Nb<sub>2</sub>Ru<sub>4</sub>TiAl (P4/mmm, #123), (2+2) SL by r2SCAN meta-GGA → formation energy from the elements -0.62 eV/atom
Rb<sub>2</sub>MnBr<sub>2</sub>Cl<sub>2</sub> (I4/mmm, #139), (1+1) SL by HSE06 hybrid DFT (remark: not the ground state) → magnetic moment 0.71 μB per atom